Task: estimate the DFT-r2SCAN result for In substituting for Sb in Hf6IrSb2 (P31m) (1 in 6).
Answer: substitutional energy 1.28 eV

Task: estimate the MACE-MPA-0 (machine-learned potential) result for N substituting for O (next to 1 Lu and 2 Ta) in LuTaO4 (C2/m) (1 in 24).
Answer: substitutional energy 4.57 eV

Q: What does MACE-MPA-0 (machine-learned potential) give for Ir substituting for Ru (next to 6 Sc and 2 Sn) in Sc2Ru3Sn (P-3m1) (1 in 18)?
A: The substitutional energy is -0.80 eV.

Q: What does SevenNet-0 (machine-learned potential) give for Pt(Al) in Al2Ru (I4/mmm, tetragonal) (1 in 18)?
A: The substitutional energy is 0.02 eV.

Q: What does GAM give for Se(Ag) in orthorhombic AlAgO2 (1 in 8) (remark: doubtful: it includes the strain energy of another functional's geometry)?
A: The substitutional energy is 2.20 eV.

Task: estimate the DFT-r2SCAN result for In substituting for Mn in MnCo2Sn (Fm-3m) (1 in 8).
Answer: substitutional energy 1.61 eV

Q: What does GAM give for I(Te) in ordered Mg0.25Zn0.75Se0.75Te0.25 (P3m1, trigonal) (1 in 4) (remark: doubtful: it includes the strain energy of another functional's geometry)?
A: The substitutional energy is 0.71 eV.

Q: What does DFT-PBEsol give for Ge(P) in VY2PO8 (I-4m2, tetragonal) (1 in 4)?
A: The substitutional energy is 5.24 eV.

Q: What does rVV10 give for Nb(Ti) in ordered Hf0.5Ti0.5Se1.5Te0.5 (P2_1/m, monoclinic) (1 in 4)?
A: The substitutional energy is 1.05 eV.

Q: What does DFT-r2SCAN give for Ta(Hf) in HfTe2 (P6_3mc, hexagonal) (1 in 8) (remark: doubtful: it includes the strain energy of another functional's geometry)?
A: The substitutional energy is 2.03 eV.

Q: What does vdW-DF-cx give for Br(B) in AlB2-type ZrB2 (1 in 16) (remark: doubtful: it includes the strain energy of another functional's geometry)?
A: The substitutional energy is 8.32 eV.

Q: What does DFT-PBEsol give for Bi(Pb) (site 2 of 2) in CdPb4Te5 (C2/m, monoclinic) (1 in 12)?
A: The substitutional energy is 0.72 eV.